Simulation summary

crystal, method, median energy of the optical transitions [eV]
tetragonal perovskite SrSnO3, r2SCAN+D3(BJ), 9.619